Computed values

## SrZn2F6 (strontium zinc fluoride) (P-31m, No. 162), (11-20) face, film 5.3 angstroms in thickness
r²SCAN results
surface energy: 0.53 J m⁻²

## intermetallic LaAuZn2 (Cmcm, No. 63)
r²SCAN results
atomic volume: 20.5 A^3/atom

## intermetallic Pt2Au (I4/mmm, No. 139), (1 1 0) face, film 5.9 angstroms in thickness
HSE results
electronic DOS in a window of about ±0.2 eV centered on the Fermi energy: 0.565 states/eV per atom

## TiNiP (titanium nickel phosphide) (Pnma, No. 62), (0 0 1) face, film 6.9 angstroms in thickness
r²SCAN results
remark: doubtful: the cells may be in different spin or electronic states, so their differences needn't come from the stated change
electronic DOS in a window of about ±0.2 eV centered on the Fermi energy: 0.550 states/eV per atom

## intermetallic Mg5Rh4Ga2 (P-1, No. 2)
GGA-PBEsol results
formation energy from the elements: -0.50 eV atom⁻¹

## Mg2Rh5GaB2 (P4/mbm), Sn substituting for Ga, 1 in 4
r²SCAN results
energy of substitution: 0.76 eV

## HfRh3Ge2 (hafnium rhodium germanide) (P63/mmc, No. 194)
GGA-PBEsol results
softest optical mode frequency at q = 0 (negative if unstable): 63.85 1/cm

## SrAuCuSi2 (I-4m2), (100) surface, 6.4 Å film
r2SCAN+SOC results
theoretical E_gap: 0.00 eV

## intermetallic GdScCu8Ga2 (P-4m2, No. 115)
GGA-PBEsol results
mass density: 8.420 g cm⁻³
average nearest-neighbor distance ⟨dNN⟩: 2.543 Å
mean separation ⟨d⟩ between gadolinium and its 16 closest neighbors: 2.949 Å
mean separation ⟨d⟩ between scandium and its 16 closest neighbors: 2.877 Å

## La4AsTe3 (R-3m, No. 166)
SG4 results
electronic DOS in a window of about ±0.2 eV centered on the Fermi energy: 0.546 states/eV per atom

## Sr3CaHf4O12 (strontium calcium hafnium oxide) (Pm, No. 6), lutetium dopant on a hafnium site (Lu_Hf) (site 2 of 2), 1 out of 8
HSE results
theoretical max. energy gap near EF: 5.549 eV
theoretical highest occupied to lowest unoccupied eigenvalue gap: 0.000 eV
total spin moment per cell: 1 μ_B
max. atomic spin moment ms: 0.197 μ_B

## CsMoTeO6 (P312, No. 149)
PBEsol+DMFT results
remark: doubtful: the cells may differ in a second way, such as a distortion that only some of them made, so their differences needn't come from the stated change
theoretical E_gap: 0.00 eV